Computed values

Formula  Case  Method  Remark  Electron affinity χ [eV]
ZrSnS₄  isolated sheet, -1% in-plane biaxial strain  HSE06@PBE  -  6.05
ScGe2SbS5  sheet  HSE06  doubtful  4.26
GeSSe  isolated sheet, in the SnSSe lattice  PW91  doubtful  5.83
SnS₂  isolated sheet  LDA  -  5.41
Sb₂Te₃  isolated sheet  PBE+D3(BJ)  -  4.12
Mo3Se5S  sheet  r2SCAN+rVV10  doubtful  4.16
Hf₃SnS₈  isolated sheet  WC  -  6.52
WMo₃SSe₇  isolated sheet, +2% in-plane biaxial strain  r²SCAN  doubtful  4.38
Hf₂PtS₅Se  isolated sheet  WC  doubtful  4.93
Mo3WS8  sheet, +1.6% biaxial strain in its plane  HSE06@PBE  -  4.10
CdMg₃O₄  isolated sheet  WC  doubtful  2.76
HfZrN₂Br₂  isolated sheet  HSE06@PBE  -  3.76
TlBr  sheet  r²SCAN  -  2.04
ZrNBr  isolated sheet, +2% in-plane biaxial strain  TPSS  -  4.68
AgBiPCl  sheet, +1% biaxial strain in its plane  r²SCAN  doubtful  3.37
MoS₃  isolated sheet  PBE  -  5.37